First-principles data

crystal; symmetry; case; measured; theory; remark; result
BaOsFeO₆; P312; -; -; r²SCAN; doubtful: the average over energy may be far from the value at the Fermi level itself, and can even change the other way; "density of states within about 0.4 eV of the Fermi level 0.387 states/eV per atom; spin polarisation near the Fermi level -62.67 %"
LuNi₇O₁₂; Im3̄; -; -; PBEsol; -; "density of states within about 0.4 eV of the Fermi level 0.715 states/eV per atom; spin polarisation near the Fermi level -12.34 %; largest spin moment on one atom 0.249 μB"
MgCd₂Sc₆Pb₃; C2/m; -; -; WC; -; density of states within about 0.4 eV of the Fermi level 0.995 states/eV per atom
SrFeRuO₆; P3̄1m; -; -; MGGAC; doubtful: the run may have ended in a false, metastable or unconverged electronic or spin state; "density of states within about 0.4 eV of the Fermi level 0.205 states/eV per atom; spin polarisation near the Fermi level 7.49 %; largest spin moment on one atom 2.549 μB"
Ga2B4N3P3; P3m1; -; -; GAM; -; density of states within about 0.4 eV of the Fermi level 0.121 states/eV per atom
Zr₅Se₈; R3̄m; -; -; r²SCAN; -; density of states within about 0.4 eV of the Fermi level 0.411 states/eV per atom
Cu₂CdSnTe₄; P1; -; -; r²SCAN; -; "density of states within about 0.4 eV of the Fermi level 0.301 states/eV per atom; energy relative to the I-42m order 54.71 meV/atom"
UPd₂Si₂; I4/mmm; -; ordered moment 2 μB (ThCr2Si2 type, for U); PBEsol; -; "density of states within about 0.4 eV of the Fermi level 1.488 states/eV per atom; shear modulus (Hill average) 64.42 GPa; Young's modulus (Hill average) 170.9 GPa; largest spin moment on one atom 1.855 μB; Poisson's ratio (Hill average) 0.327; longitudinal speed of sound in a polycrystal 4.935 km/s"
NbCo₆Ti₅; Cmmm; external pressure of 8 GPa; -; PBEsol; doubtful: the average over energy may be far from the value at the Fermi level itself, and can even change the other way; density of states within about 0.4 eV of the Fermi level 1.153 states/eV per atom
niobium carbide; Immm; with the lattice vectors of NbB; -; LAK; -; density of states within about 0.4 eV of the Fermi level 0.382 states/eV per atom
FePtPdNi; Pmm2; biaxial ε∥ = -3.6%, (100) plane; -; AM05; -; "density of states within about 0.4 eV of the Fermi level 0.963 states/eV per atom; spin polarisation near the Fermi level -52.87 %; largest spin moment on one atom 3.065 μB"
Sc2TeSe; Cm; -; -; r²SCAN; -; "density of states within about 0.4 eV of the Fermi level 0.638 states/eV per atom; energy relative to the R3m order with 40% unlike pairs 83.64 meV/atom"